Computed values

hydroxylated α-Al₂O₃(0001) surface with 15.3 bridging OH groups per nm², C atom (in C3H7AlO; bonded to 3 H and C; one of 2 alike) of the adsorbed product of the step O-H* + O-AlMe(OiPr)* → (O)2Al(OiPr)* + CH4 (earlier: AlMe2(OiPr) monomer binds at O-H and loses Me as CH4), adsorption density 0.73 nm⁻² | r²SCAN ΔSCF on r²SCAN+rVV10 geometries (remark: its lab check passed, but had no case like this; the product may have lower forms) | C 1s binding energy (referenced to the vacuum level of the adsorbate-free surface, calibrated to one measured line): 289.19 eV
vacuum-separated HfO₂ (100) slab containing 6 cation planes and constructed from the non-centrosymmetric orthorhombic structure (space group Pca2_1), c as the polar axis, adsorbate-free 1×2 supercell of area 51 Å² containing 2 Y_Hf and 1 V_O, dopants in the first cation layer from the surface | r²SCAN on r²SCAN+rVV10 geometries (remark: the same calculation in r2SCAN+rVV10 missed its lab check; the doped film is only metastable; the doped film is only metastable with the dopants in the middle) | dopant segregation energy E_seg referenced to the film's middle layers (negative when segregation is favoured): -0.588 eV per Y
an adlayer of OH on Mo(111), 1.2 nm² cell | RPBE//rev-vdW-DF2 (remark: at best metastable in rev-vdW-DF2) | mean formation energy per adsorbate at 13.3 per nm², against H₂O(g) and H₂(g): -0.62 eV
HfO₂ with the monoclinic P21/c structure and dual cation substitution by Gd (12.5%) and Nb (12.5%), zero pressure, one Hf₂₄Gd₄Nb₄O₆₄ SQS | PBEsol (remark: not checked against measurements) | tr(ε∞)/3: 5.18
Cu (111), bare, butylsilane adsorbed, in-plane cell area 0.88 nm² | optB88-vdW//r²SCAN+rVV10 (remark: not checked against measurements) | molecular E_ads, negative for exothermic adsorption: -0.47 eV
InGaZnO₄ (amorphous), Ga atom (bonded to 4 O at 1.83 to 1.93 Å), quenched, defect-free, sample ID 4 | r2SCAN (remark: such values missed their lab check; a learned potential made the glass) | C_Q(⁷¹Ga): 19.8 MHz | quadrupolar asymmetry: 0.40
β-Si₃N₄(0001) terminated with 6.0 NH₂ and 6.0 NH groups per nm², reaction Hf-N-H* + TaCl5 → Hf-N-TaCl4* + HCl (next cycle's ligand exchange; following N-H* + HfCl4 → N-HfCl3* + HCl and then N-HfCl3* + NH3 → N-HfCl2(NH2)* + HCl and then N-HfCl2(NH2)* + NH3 → N-HfCl(NH2)2* + HCl and then N-HfCl(NH2)2* + NH3 → N-Hf(NH2)3* + HCl; the grafted Hf is bonded to one N and two NH2 of the surface), in-plane supercell area 1.50 nm² | ωB97M-V//r²SCAN+rVV10 (remark: not checked against measurements) | reaction energy from separated reactants to separated products: -1.11 eV | best-site reaction energy including product desorption, from separated reactants to separated products (best of the sites found): -1.64 eV | energy change from separated reactants to products still adsorbed on the surface: -2.77 eV | E_des of the gaseous product: 1.66 eV
Pd2/W(110), lowest-energy structure found, unreacted with the surface | RPBE (remark: the same calculation in r2SCAN+rVV10 missed its lab check; this method wrongly makes the bulk metal magnetic) | energy per atom relative to the bulk metal: -0.89 eV
gas-phase ion-pair formation e⁻ + TiCpBr3 → TiCpBr2⁺ + Br⁻ + e⁻ | r²SCAN-D4//ωB97X-D3(BJ) (remark: not checked against measurements) | thermodynamic threshold (T = 0 K): 7.33 eV
neutral Mn atom interacting with a neutral Zn atom in vacuum, lowest-energy state found, with respect to the isolated atoms | scalar-relativistic Hartree-Fock (remark: not checked against measurements) | interatomic potential energy U(r) at r = 0.25 Å: 8036.1 eV | interatomic potential energy U(r) at r = 0.3 Å: 5206.7 eV | interatomic potential energy U(r) at r = 0.35 Å: 3564.5 eV | interatomic potential energy U(r) at r = 0.4 Å: 2500.2 eV | interatomic potential energy U(r) at r = 0.45 Å: 1717.4 eV | interatomic potential energy U(r) at r = 0.5 Å: 1205.0 eV
bare (111)-oriented iridium surface, Cl atom (in Cl3MoO; bonded to Mo, and to Ir of the surface; Cl-Mo 2.38 Å, Cl-surface Ir 2.42 Å) of reacted MoOCl4 (split into Cl3MoO (on Ir) and Cl (on Ir)), adsorption density 0.98 nm⁻² | RPBE ΔSCF on r²SCAN+rVV10 geometries (remark: its lab check passed, but had no case like this; other products may be lower) | EB(Cl 2p3/2) (EF = 0, calibrated to one experimental line): 198.66 eV
Al [Fm-3m], cleavage on the (100) plane | r2SCAN (remark: this method missed its lab check; leaves out plastic flow and lattice trapping) | mode I critical stress intensity factor from the Griffith criterion, minimized over crack-front directions: 0.51 MPa m^0.5 | Griffith fracture toughness K_Ic (max. over crack front orientations): 0.52 MPa m^0.5